Computed values

Crystal  Space group  Case  Theory  Remark  Result
Ni(CH2CHCH2)2 + SiCl(CH3)3 → Ni(CH2CHCH2)Cl + Si(CH2CHCH2)(CH3)3 (gas-phase ligand exchange)  -  -  r2SCAN-D4//ωB97X-D3(BJ)  not checked against measurements  molar reaction enthalpy Δ_rH at T = 298 K 100.0 kJ mol⁻¹
gaseous CHF2  -  name: difluoromethyl radical  binary-encounter-Bethe (BEB) theory on G0W0 levels//ωB97X-D3(BJ)  this method missed its lab check  maximum total electron ionization cross section σ_max 4.46 Å²
monoclinic InGaZnO4 (indium gallium zinc oxide)  P2/m  vacancy–W defect pair (VZn–WIn), Ga and Zn ordered in rows, charge 0, spin 1/2, on the In site with 6 O at a mean 2.19 Å, about C1 symmetry, nucleus: In with 6 O at 2.15 to 2.23 Å, 3.34 Å from the atom with the most spin  HSE06 hybrid DFT  sensitive to the k-mesh; the isotropic part lacks core polarization  indium-115 isotropic HFC constant 410 MHz; axial component of the ¹¹⁵In hyperfine tensor, (A∥ − a_iso)/2 4.60 MHz
diamond cubic elemental silicon  Fd-3m  Na–Au defect pair (Na_{i}–Au_{Si}), net magnetization 0 μB (q = 0), 1 μB (q = -1), metastable geometry for q = 0  HSE06 hybrid DFT  the spin is unsure; a lower electronic state was found; such energies were too low in their lab check  vertical photoluminescence energy for electron capture at charge 0 0.30 eV; vertical photoionization energy for electron emission from charge state -1 0.61 eV; vertical PL energy, valence band hole captured by the defect at q = -1 0.53 eV; E_abs for hole photoemission to the valence band from q = 0 (vertical) 0.84 eV
pristine Cu2O (111) facet  -  C atom (bonded to 3 H and C) of intact adsorbed EtOH, surface concentration Γ = 0.81 nm⁻²  r2SCAN on r2SCAN+rVV10 geometries  another termination may be more stable; the surface is metastable, as it has a lower form; includes a rearrangement of the slab  ground-state QTAIM charge of C -0.01 e; Bader charge of C with the core hole (hole charge included) -1.13 e; number of electrons gained by the adsorbate on core-hole formation from Bader analysis, which overestimates the charge transfer 0.14
NH2/NH-terminated β-Si3N4(0001) (6.0 NH2 nm⁻², 6.0 NH nm⁻²)  -  band of the C-C stretch of CH3 bonded to C (mixed with the rock of CH3 bonded to C; the 2nd highest in wavenumber of 3 such; 2 modes per cell) at the reacting site after the step N-H* + Mo(NtBu)2(NMe2)2 → N-Mo(NtBu)2(NMe2)* + HNMe2, 1.5 nm² surface cell  DFT (PBEsol)  such values missed their lab check in r2SCAN+rVV10; the product may have lower forms  ω_harm (intensity-weighted mean) 892 cm⁻¹
zinc-blende gallium monophosphide  F-43m  vacancy–O defect pair (VGa–OP), charge 0, spin 1, about C3v symmetry, nucleus: P with 4 Ga at 2.36 to 2.37 Å, 3.91 Å from the atom with the most spin, mean of 3 alike  HSE06 hybrid DFT  the isotropic part lacks core polarization  ³¹P HFC A_xx (principal value of smallest magnitude) 4.19 MHz; ³¹P A-tensor principal component of second-largest magnitude 4.43 MHz; largest-magnitude eigenvalue of A(³¹P) 23.5 MHz
pristine AlN (10-10) facet  -  C atom (in C4H10AlO; bonded to H, O and 2 C) of reacted AlMe2(OiPr) (split into C4H10AlO (on Al and N) and CH3 (on Al)), surface concentration Γ = 0.59 nm⁻²  HSE06 ΔSCF on r2SCAN+rVV10 geometries  not checked against measurements; other products may be lower  C 1s XPS chemical shift vs. C bonded to H, O and 2 C in gaseous dimethylaluminium isopropoxide -0.22 eV
HfS2 (P-3m1) with 2.08% of the S sites occupied by As (6.2×10²⁰ cm⁻³)  -  layered bulk crystal, periodic neutral dopants, pristine r2SCAN+rVV10 cell, no SOC  r2SCAN on r2SCAN+rVV10 geometries  not checked against measurements; the valence band edge is ill-defined  computed average energy above E_V of the second-lowest minority-spin defect band in the gap 0.63 eV; computed bottom of the second-lowest minority-spin impurity band in the gap above the valence band edge 0.56 eV; computed top of the second-lowest minority-spin impurity band in the band gap, measured from the valence-band maximum 0.69 eV; filling fraction of the second-lowest in-gap impurity band in the minority-spin channel 0.0 %; As weight of the second-lowest minority-spin in-gap impurity band 33 %; share of the second-lowest minority-spin intragap impurity band carried by the host atoms adjacent to the As dopant 21 %
bare Ta(110)  -  C atom (bonded to H, 2 C and Hf, and to 3 Ta of the surface) of intact adsorbed HfCp(NMe2)3, coverage 0.81 per nm²  RPBE ΔSCF on r2SCAN+rVV10 geometries  not checked against measurements; partly dissociated, with a bond stretched by over 18%  core-level C 1s binding-energy shift (relative to C bonded to H, 2 C and Hf in gaseous HfCp(NMe2)3, after adding the adsorbate-free surface's work function) 0.06 eV
molecule of N2 occupying an interstice in an amorphous oxide of Ga and Zn in the atomic ratio 1:2  -  void-adjacent site where it sits as molecular N2 in charge state 0, one N bonded to Zn at 2.42 Å and the other to no metal, E_F at the CBM, relative to N2 gas  HISS  a learned potential made the glass; not checked against measurements; without dispersion; one site in one model  E_form, charge state 0 0.91 eV
adsorbate cyclo[CH(SiH)CHCHCHCH] on a Ti5Si3(0001) slab with Si and Ti both in the terminating layer  -  -  rev-vdW-DF2  the program warned about an electronic state; some starts fell apart, so it may be short-lived  q_ads (Bader) -1.14 e; adsorbate-induced work function change, one adsorbate per 1.44 nm² -0.44 eV; highest-frequency harmonic mode of the adsorbate 3104 cm⁻¹
In2O3 (amorphous)  -  In atom (with a share of the trapped electrons; neighbours O at 2.11, 2.15, 2.24 and 2.38 Å; nearest metal In at 3.15 Å; 2.01 Å from the defect) at an O vacancy (charge 0; the missing O was bonded to 4 In; nearest metals In at 2.0 Å, In at 2.1 Å, In at 2.3 Å, In at 2.8 Å and In at 3.4 Å)  LAK on r2SCAN geometries  such values missed their lab check, which had only other elements; a learned potential made the glass; the structure isn't a minimum in HSE06; it may ionize in a larger cell  nuclear quadrupole interaction constant C_Q(¹¹⁵In) 349 MHz; η (EFG) 0.62
theta-aluminum(III) oxide  -  vacancy-mediated Ca diffusion on the Al sublattice, path: the lowest for long-range travel along one line, charge -4  DFT (PBEsol)  depends on the cell's size; a rival form or path lies close; not checked against measurements  migration volume (positive if pressure raises the barrier) 10.1 Å^3; slope of migration energy vs. tensile biaxial strain in the (001) plane -399 meV/%; dE_m/dε (uniaxial stress ∥ [100], tensile ε > 0) -40 meV/%
reaction Ru(PhEt)* + O* → Ru* + cyclo[C(CH2CH3)CH(O)CHCHCHCH]* on Ru(10-11)  -  PhEt: ethylbenzene  rev-vdW-DF2  this method missed its lab check; the saddle is only one stage's, and another may be higher; DFT didn't follow the whole path  activation energy relative to the separately adsorbed reactants 2.41 eV
Ag(111) + 13.9 F/nm² (adsorbed on the bare surface)  -  reaction 1/2 F2(g) → F(surface), 0.86 nm² supercell  RPBE//r2SCAN+rVV10  r2SCAN+rVV10 missed its lab check; a rebuilt layer, which a real surface needn't reach  mean energy change of the reaction on going from zero to this coverage -1.96 eV; ΔE_r averaged over the coverage interval starting at 10.4 nm⁻² and ending at this coverage -1.89 eV
fifth transition state in the aqueous cleavage of the Si-N bond of Si(NH2)2(OH)-N(SiH3)2 (a cluster model of silicon nitride) by HF2⁻ with NH4⁺  -  3 further explicit waters, etchant at 1 mol/L, its parts already together, associative path; at this point: H transfer  ωB97M-V/SMD//B3LYP-D4  -  Wiberg bond index of the Si–N bond to the leaving group 0.49; q_IAO(central Si) 1.80 e; IAO charge q(N) of the leaving atom -1.20 e
α-cristobalite SiO2(101) with 4.9 single silanols per nm²  -  reaction O-Co(C5H5)* + HCOOH → O-Co(O2CH)* + CpH (co-reactant's ligand exchange; following O-H* + CoCp2 → O-Co(C5H5)* + CpH; the grafted Co is bonded to one O and one OH of the surface), 1.63 nm² cell  ωB97M-V//r2SCAN+rVV10  r2SCAN+rVV10 missed its lab check on barriers; a lower path may exist; a spin crossing wasn't calculated; its electronic state is in doubt; the reference surface isn't in its lowest form  activation energy from the adsorbed state 0.71 eV; E_TS relative to separated reactants -0.17 eV; E_a,overall incl. desorption (largest energy increase from any state to a later one) 0.71 eV
one Co adatom on defective free-standing monolayer 1T-PtSe2 (one Pt vacancy)  -  -  RPBE on r2SCAN+rVV10 geometries  the same calculation in r2SCAN+rVV10 missed its lab check; the top is a crossing of two electronic states  energy at the top of the pass-through path measured from the adatom state on the pristine monolayer 0.02 eV
beta-gallium sesquioxide  C2/m  N–Ca defect pair (NO–CaGa), ground-state configuration in each charge state  r2SCAN meta-GGA  the supercell may bias an open shell's anisotropy; not checked against measurements  formation energy shift per percent of tensile biaxial (001) strain, q = +3, at E_F = E_V -222 meV/%; rate of change of formation energy with axial tensile strain, stress applied along [100] only, charge +3, electron chemical potential at the valence band maximum 4 meV/%
Mg+Sn co-substituted rocksalt GaN (cation-site fractions: 4.17% Mg, 4.17% Sn)  -  no applied stress, one SQS realization with cell contents Ga44Mg2Sn2N48  DFT-LDA  not checked against measurements  cell length a 4.205 Å
zinc-blende SiGe  F-43m  vacancy–P defect pair (VGe–PGe), chemically ordered alloy, total spin moment of 0 μ_B in the +1 charge state and 1 μ_B in the 0 charge state, with the 0 state in a metastable geometry  r2SCAN meta-GGA  the same atoms are lower as another defect; such energies were too low in their lab check  vertical photoluminescence energy for electron capture at charge +1 0.65 eV; E_abs for hole photoemission to the valence band from q = +1 (vertical) 0.12 eV
amorphous 1:3:6 indium-gallium-zinc oxide  -  O atom (bonded to 4 Zn; 2.49 Å from the defect) at an O vacancy with one H 2.5 Å away (charge -1; as H on metal; the missing O was bonded to 1 Ga and 2 Zn; the metals nearest to the vacant site are Zn at 1.3 Å, Ga at 1.7 Å, Ga at 2.8 Å, Zn at 2.9 Å and Zn at 3.4 Å)  HSE06 on r2SCAN geometries  such values missed their lab check; a learned potential made the glass; metals trap two of the electrons, and in HSE06 such forms are almost never as stable as charge +1  ¹⁷O quadrupole coupling constant (C_Q) 2.33 MHz
HfCp(NMe2)3 adsorbed on bare monoclinic HfO2(001)  -  molecularly adsorbed at 0.95 per nm²  r2SCAN+rVV10  partly dissociated, with a bond stretched by over 18%; the surface is metastable, as it has a lower form; a bond of the surface opens  E_def(surface) 1.85 eV; E_def(adsorbate) 3.72 eV; interaction energy (E_int) of the distorted fragments, adsorbate and surface -9.67 eV; nonlocal vdW term of the adsorption energy -1.20 eV